First-principles data

When gaseous Sb(OH)2 (name: dihydroxoantimony) is calculated with binary-encounter-Bethe (BEB) theory on G0W0 levels//ωB97X-D3(BJ) (remark: not checked against measurements), the electron energy at the peak of the ionization cross section is 74 eV.